Simulation summary

alpha-Al2O3 (No. 167), vacant O site adjacent to Al-site Zn, charge 0, spin 1/2, about C1 symmetry, nucleus: O with 4 Al at 1.85 to 2.01 Å, 4.01 Å from the atom with the most spin; PBEsol on HSE06 geometries; ¹⁷O isotropic hyperfine coupling constant -25.3 MHz; electron–nuclear dipolar coupling constant T for ¹⁷O (A∥ = A_iso + 2T) -4.29 MHz; ¹⁷O nuclear quadrupole coupling e²Qq/h 2.77 MHz; Voronoi spin population of the atom 0.030 electrons